First-principles data

We ran PBE+D3(BJ) on a nanosheet of monoclinic HfZrO$_{4}$ (hafnium zirconate) [C2/m] (1 layer) and found that its cleavage energy is 0.34 J/m2.

We ran PBE on a cubic Be$_{2}$CoMn(110) slab [Fm$\bar{3}$m] (7.4 Å film) and found that its work function is 4.84 eV.

When a nanosheet of rhombohedral GeS$_{2}$Sb$_{2}$Te$_{2}$ [R3m] (1 layer) is calculated with rev-vdW-DF2, the hole mass (harmonic mean over directions) is 0.722 m_e.

We ran PBE+D3(BJ) on Cu2AlBSe4 [I-4] (remark: doubtful: it includes the strain energy of another functional's geometry) and found that its energy of mixing from CuBSe2 and CuAlSe2 in the I-42d structure is 12.03 meV/atom.